DFT results

Q: What does r²SCAN+rVV10 and r²SCAN give for GaInZnTe<sub>3</sub>S (#1) (remark: signs depend on the cell's orientation)?
A: The piezo coefficient d31 is -2.5 pC/N, the piezo coefficient d32 is 0.8 pC/N, the piezo coefficient d33 is 2.1 pC/N, the piezo coefficient d34 is 1.0 pC/N, the piezo coefficient d35 is -0.3 pC/N and the piezo coefficient d36 is 5.6 pC/N.

Task: estimate the PBEsol+U result for Ni2ScSbO6 (R3) (remark: signs depend on the cell's orientation).
Answer: piezo coefficient d11 -0.8 pC/N, piezo coefficient d14 0.0 pC/N, piezo coefficient d15 3.9 pC/N, piezo coefficient d22 1.2 pC/N, piezo coefficient d31 0.3 pC/N and piezo coefficient d33 -1.1 pC/N